Simulation summary

With TASK, we obtain for PtSn<sub>3</sub>S<sub>6</sub>Se<sub>2</sub> [P3m1] a theoretical widest gap near the Fermi level of 0.803 eV and a theoretical gap between filled and empty levels of 0.803 eV.